At the r²SCAN+rVV10 on rev-vdW-DF2 geometries level, an ordered monolayer of the phosphonic acid C6H6F9O3P (R-PO(OH)2 → RPO3H* + ½ H2, R = 1H,1H,2H,2H-perfluorohexyl) on unmodified copper (111) (coverage 3.64 molecules nm⁻², 2 per surface cell) (remark: this kind of calculation missed its lab check; such changes were mostly too negative) shows a change in work function on coating of 0.38 eV.
According to optB88-vdW on rev-vdW-DF2 geometries, an ordered monolayer of the sulfonic acid C6H6O3S (R-SO3H → RSO3* + H*, R = phenyl, H* on a surface anion) on Al₂O₃(0001) (α phase, clean surface) (coverage 2.56 molecules nm⁻², 1 per surface cell) (remark: this kind of calculation missed its lab check; such changes were mostly too negative) has a change in work function on coating (the step in the vacuum level, with no band bending) of 0.24 eV.